First-principles data

When NbNi2Zn (P63/mmc) is calculated with r²SCAN, the magnetic moment is 0.0 μB/atom.

We ran HSE on HgPdPt2S4 (P42/mmc) and found that its calculated band gap is 0.9 eV.